First-principles data

1. AlN, (Ca_Al–H_i) defect complex, charge -1, spin 1/2, about Cs symmetry, nucleus: Al with 4 N at 1.85 to 1.94 Å and 1 H at 2.00 Å, 2.0 Å from the atom with the most spin, mean of 2 alike: hybrid DFT (HSE06) (remark: this charge is never the stable one) quadrupole coupling eQVzz/h of ²⁷Al 2.35 MHz, field-gradient asymmetry η 0.75, net spin on the atom (in its Voronoi cell) 0.002 electrons, net s spin on the atom (in its PAW sphere) -0.001 electrons, net p spin on the atom (in its PAW sphere) -0.003 electrons, net d spin on the atom (in its PAW sphere) 0.005 electrons